DFT results

Q: What does rev-vdW-DF2 give for Ti2Pt3S3Se7 [P3m1] (at 2 GPa)?
A: The average volume per atom is 19.7 Å^3/atom.

Q: What does HSE06 give for Y2SnTe4 [P-1] (P-1 order)?
A: The calculated density is 5.484 g/cm^3, the mean nearest-neighbour distance is 3.024 angstrom, the lattice parameter a is 8.302 angstrom, the lattice parameter b is 8.437 angstrom and the lattice parameter c is 8.888 angstrom.

Task: estimate the r²SCAN result for Hf4MnFe3 [P4/mmm] (at 8 GPa).
Answer: average volume per atom 14.7 Å^3/atom

Task: estimate the TPSS result for Hf2RuPdP2 [P-4m2].
Answer: CBM effective mass 0.43 mₑ

Task: estimate the r2SCAN50 result for CaZnSiGeN4 [I-4].
Answer: theoretical VBM–CBM gap 6.59 eV

Task: estimate the PET-OMat-S (machine-learned potential) result for CuCo5Ge3 [P6_3/mcm].
Answer: enthalpy of formation -0.11 eV/atom

Task: estimate the HSE06 result for rutile vanadium dioxide [P4_2/mnm] (+3% shear strain between [001] and [100]) (remark: doubtful: the cells may be in different spin or electronic states, so their differences needn't come from the stated change).
Answer: maximum spin magnetic moment on a single atom 0.899 μ_B and strain energy Es -28.50 meV atom⁻¹

Q: What does r²SCAN give for Y3GaO6 [Cmc2_1] (+1% biaxial strain in the (001) plane)?
A: The strain energy Es is 2.062 meV atom⁻¹ and the half-trace of the in-plane stress tensor (compression negative) is 2.705 GPa.

Q: What does PBEsol give for Y2HfTaZn12 [P-6m2]?
A: The reflectance at 589 nm is 53.64 %, the optical constant n at 589 nm is 2.824, the optical extinction coefficient at a wavelength of 589 nm is 3.121, the optical constant n at 193 nm is 1.227 and the optical extinction coefficient at a wavelength of 193 nm is 2.546.

Task: estimate the GW (G0W0 from r2SCAN) result for carbon tetrafluoride phase II.
Answer: theoretical VBM–CBM gap 14.62 eV

Q: What does r²SCAN give for Nb2AlN [P6_3/mmc] (+2.4% biaxial strain in the (10-10) plane, other dimensions held)?
A: The electronic DOS in a window of about ±0.2 eV centered on the Fermi energy is 0.282 states/eV per atom, the strain energy Es is 22.87 meV atom⁻¹ and the half-trace of the in-plane stress tensor (compression negative) is 10.36 GPa.

Task: estimate the HISS result for GdAg2In [P4/mmm] (P4/mmm order with 33% unlike pairs) (remark: doubtful: it includes the strain energy of another functional's geometry).
Answer: total-energy difference E − E(ordered Fm-3m) 220.6 meV atom⁻¹

Q: What does LDA give for NaAlTe2 [I-42d] (on the lattice of AgAlTe2)?
A: The theoretical minimum direct band gap is 2.711 eV.

Task: estimate the r²SCAN result for RbRhS2 [R-3m].
Answer: CBM effective mass 0.40 mₑ

Task: estimate the PBEsol result for Ti2N2S [Cmc21] (-2% uniaxial strain along [001]) (remark: without LO-TO splitting).
Answer: highest Γ-point phonon frequency 773 1/cm

Q: What does HSE06 give for BaCoO2 [P4/nmm] (remark: not the ground state)?
A: The magnetic moment is 0.75 μ_B/atom.

Task: estimate the r²SCAN result for Rb2TeSeS4 [P1] (-1.2% uniaxial strain along [001]).
Answer: average volume per atom 31.6 Å^3/atom

Task: estimate the HSE06 result for BaAuCu2 [R-3m] (remark: without LO-TO splitting).
Answer: highest Γ-point phonon frequency 165 1/cm

Q: What does PBEsol give for Sr2CN2F2 [P-3m1]?
A: The CBM effective mass is 0.61 mₑ.

Q: What does HISS give for Cu4Ni [I4/mmm]?
A: The electronic DOS in a window of about ±0.2 eV centered on the Fermi energy is 0.286 states/eV per atom.

Q: What does HSE06+D3(BJ) give for ZrNb2WSe8 [Pmm2]?
A: The theoretical VBM–CBM gap is 0.00 eV.

Q: What does PBEsol give for Al3NbMo4 [P4/mmm]?
A: The electronic DOS in a window of about ±0.2 eV centered on the Fermi energy is 0.663 states/eV per atom.

Task: estimate the PET-MAD-S 1.6 (machine-learned potential) result for W3GaC2 [P6_3/mmc] (-1.6% biaxial strain in the (0001) plane).
Answer: average volume per atom 12.2 Å^3/atom

Q: What does PBEsol+DMFT give for Rh2O3(II)-type ferric oxide (+1% uniaxial strain along [100])?
A: The largest local d moment surviving at long times in the paramagnet is 4.721 μ_B and the max. d-shell μ_inst is 4.746 μ_B.

Q: What does r²SCAN give for TiV5Mo2 [I4/mmm]?
A: The electronic DOS in a window of about ±0.2 eV centered on the Fermi energy is 1.503 states/eV per atom.

Task: estimate the PBEsol result for V5CrFe4 [P4/mmm].
Answer: average volume per atom 11.5 Å^3/atom

Q: What does PET-OMat-S (machine-learned potential) give for NbPt8 [I4/mmm]?
A: The Voigt–Reuss–Hill shear modulus is 78.61 GPa, the E_VRH is 213.2 GPa, the C11 is 366.9 GPa, the C12 is 160.0 GPa, the C13 is 212.7 GPa and the C33 is 318.2 GPa.

Task: estimate the MGGAC result for La4Pb2O [I4/mmm] (-1.2% uniaxial strain along [100]).
Answer: electronic DOS in a window of about ±0.2 eV centered on the Fermi energy 1.124 states/eV per atom

Task: estimate the r²SCAN result for Pb4STe3 [R-3m] (-1.5% biaxial strain in the (0001) plane).
Answer: lattice parameter a 4.455 angstrom, lattice parameter c 89.86 angstrom, calculated density 8.024 g/cm^3, mean nearest-neighbour distance 3.168 angstrom, minimum distance from Te to its nearest neighbors 3.231 angstrom and largest Te–ligand distance in the first coordination shell 3.242 angstrom

Q: What does GLLB-SC give for Al5GaP5As [Pmm2] (+2.25% shear strain between [001] and [010])?
A: The hole effective mass (harmonic mean over directions) is 0.371 mₑ.

Task: estimate the r²SCAN result for Cd4HgO5 [C2/m] (+3.6% biaxial strain in the (001) plane, other dimensions held).
Answer: strain energy Es 29.47 meV atom⁻¹ and half-trace of the in-plane stress tensor (compression negative) 9.142 GPa

Task: estimate the r²SCAN result for Ga5AlN2Sb4 [P3m1].
Answer: average volume per atom 23.0 Å^3/atom